Calculations on the etch step (*Ge)(*GeH)2GeH + HF(g) + H2O(g) → (*GeH)2GeHF + *GeH + H2O(g) (HF breaking the Ge-Ge back bond, with H2O as the proton's relay) on Ge(110), with one H on each top Ge atom (1.36 nm² cell) with transition-state theory on r2SCAN+rVV10 (remark: this method missed its lab check on barriers) yield a log10 of the rate constant in s⁻¹ for reaction from the adsorbed state at 25 °C of -17.7, a log10 of the rate constant in s⁻¹ for reaction from the adsorbed state at 250 °C of -5.9 and a log10 of the rate constant in s⁻¹ for reaction from the adsorbed state at 600 °C of 0.3. Calculations on an Al atom (bonded to 4 O at 1.73 to 1.81 Å; 2.1 Å from the defect's centre; 4.0 Å into the amorphous Al2O3 from the interface) at an O vacancy (charge +2; 4.4 Å into the amorphous Al2O3 from the interface) in a stack of amorphous Al2O3 on (-201) β-Ga2O3 with HSE06 ΔSCF (remark: atoms' shifts narrowly missed their lab check; one small model of the interface; the glass has partly ordered; the frozen core made Al's shifts 12% off in test molecules) yield an Al 2p chemical shift from the average binding energy in the bulk-like region of the amorphous Al2O3 in the absence of the defect of 1.45 eV. With r²SCAN, we obtain for the aluminum–vacancy complex (Al_Si–V_C) in 4H-SiC (on the hexagonal site of Si and the quasi-cubic site of C, net spin 0 μB at charge -1 and 1 μB at charge -2, in a metastable form at charge -1) (remark: the spin is unsure; a lower electronic state was found; such values missed their lab check) a Franck–Condon energy EFC in final charge state -1, from the ground-state geometry of initial charge state -2 of 0.51 eV, a Huang–Rhys factor in charge state -1, starting from the geometry of charge state -2 of 13, an accepting-mode phonon energy ħΩ for charge state -1, along the -1/-2 configuration coordinate of 34 meV, a Franck–Condon energy EFC in final charge state -2, from the ground-state geometry of initial charge state -1 of 0.51 eV, a Huang–Rhys factor in charge state -2, starting from the geometry of charge state -1 of 13 and an accepting-mode phonon energy ħΩ for charge state -2, along the -1/-2 configuration coordinate of 35 meV. Calculations on the precursor complex in the gas-phase ligand metathesis of MoH2Cl2 with AlH3 giving MoH3Cl and AlH2Cl (triplet) with ωB97M-V//ωB97X-D3(BJ) (remark: not checked against measurements) yield a relative enthalpy at 298 K (vs. separated reactants) of -130.1 kJ/mol. Calculations on gaseous Pt(C2Me2)(CO)2⁻ (doublet, anion of: (2-butyne)dicarbonylplatinum) with ωB97X-D3(BJ) (remark: more diffuse functions might bind the anion more; the ion is at best metastable) yield an E_ZPE of 2.734 eV. With rev-vdW-DF2, we obtain for Sn in place of one Si atom 0.6 Å below the Si-terminated hexagonal MoSi2(10-11) surface a signed vertical distance of Sn above the clean slab's top atoms of 0.02 Å, a deviation of the tin atom from the regular lattice position of 0.60 Å, a nearest Sn–Si separation of 2.74 Å, a nearest Sn–Mo separation of 2.85 Å, a partial charge on Sn from Bader analysis of 0.20 e and a maximum host-atom displacement of 0.12 Å. With HSE06 on r2SCAN geometries, we obtain for an O atom (bonded to 3 In; 3.61 Å from the defect) at an O vacancy with one H 2.5 Å away (charge -1; as H on metal; the missing O was bonded to 3 In; the metals nearest to the vacant site are In at 1.7 Å, In at 2.0 Å, In at 2.5 Å, In at 3.3 Å and In at 4.0 Å) in amorphous In2O3 (remark: such values missed their lab check; a learned potential made the glass; it may ionize in a larger cell; metals trap two of the electrons, and in HSE06 such forms are almost never as stable as charge +1) a ¹⁷O quadrupole coupling constant (C_Q) of 3.73 MHz. Calculations on the reaction Si2H6* → SiH3SiH2* + H* on Si-terminated PtSi(011) (axes b < a < c) precovered with 15.8 Si per nm² (1.58 nm² cell) with RPBE//rev-vdW-DF2 (remark: the search may have missed a lower arrangement of the layer; the reactant is unbound in this method, so this means little) yield an activation energy from the adsorbed reactant of 0.67 eV. Calculations on the boron–tellurium complex (B_Si–Te_Si) in diamond cubic Si (charge 0, spin 1/2, about Cs symmetry, nucleus: Si with 4 Si at 2.36 Å, 4.5 Å from the atom with the most spin) with PBEsol on HSE06 geometries (remark: the cell is far too small for this state; sensitive to the k-mesh; the isotropic part lacks core polarization) yield a ²⁹Si Fermi contact term of -20.7 MHz and an anisotropic part b of the silicon-29 hyperfine interaction (where A∥ = a + 2b) of 0.08 MHz. Calculations on an F atom (bonded to Ta, and to Si of the surface; one of 2 alike) of intact adsorbed TaF5 on bare CoSi2(111), ending in a Si-Co-Si trilayer (coverage 0.91 per nm²) with RPBE ΔSCF on r2SCAN+rVV10 geometries (remark: its lab check passed, but had no case like this; partly dissociated, with a bond stretched by over 18%) yield a F 1s BE (vs. EF, one-point calibration to experiment) of 685.39 eV. Calculations on an Al vacancy near the interface of SiO2 on the polar faces of Al0.25Ga0.75N (0.6 Å into the Al0.25Ga0.75N from interface 1, the metal face, (0001), of Al0.25Ga0.75N against SiO2, at a site bonded to 3 N + 1 O) with HSE06 (remark: one site in one model; a broken-symmetry spin state; this method missed its lab check) yield an isotropic hyperfine coupling constant A_iso of the 14N nucleus with the most spin density, charge state 0 of -29.7 MHz. With RPBE ΔSCF on r2SCAN+rVV10 geometries, we obtain for a surface Ni atom (bonded to 9 Ni, and to O and C of the adsorbate; 0.1 Å above the adsorbate-free surface's top heavy atom) beside the adsorbed product of the step CoCp(CO)2 → Co(C5H5)(CO)* + CO* on clean Ni(111) (coverage 1.20 per nm²) (remark: its lab check passed, but had no case like this; its calibration, in a metal, may not carry over; the product may have lower forms; about the mean of a spin-split line) a Ni 2p3/2 BE (vs. EF, one-point calibration to experiment) of 851.96 eV.